Simulation summary

Q: What does B3LYP-D4/C-PCM with 12 explicit outer waters give for aqueous-phase [Sb(C2H4NO2)2(OH)(H2O)] (pentagonal pyramidal, singlet, ligand bound by 2 amine N and 2 carboxyl O; ligand, in any protonation state: glycinate)?
A: The average bond distance between Sb and the amine N of the ligand is 2.360 Å, the mean coordination bond length ⟨Sb–O(carboxyl)⟩ is 2.425 Å, the mean bond length ⟨Sb–OH⟩ is 2.015 Å, the average Sb–OH₂ bond length is 2.725 Å, the number of H-bonds donated to outer-shell waters is 5 and the count of accepted hydrogen bonds from outer-sphere water is 6.